Calculated properties

Within band alignment (HSE06, as a correction to r2SCAN), a Ti3GeO8(101) slab (space group C222, orthorhombic) (remark: about 1.0 eV less on a face of like energy) is found to have a HSE06 valence band offset (hole barrier) from GaAs of 3.03 eV.
Within r2SCAN+U (on a learned potential's structures, which DFT didn't relax again where its forces were small, with any size correction from that potential's own relaxations), strontium cobalt tungstate (space group C2/m, monoclinic) (remark: here with no correction for the supercell's size) is found to have a lowest energy barrier for long-range migration of interstitial Cu of 0.572 eV.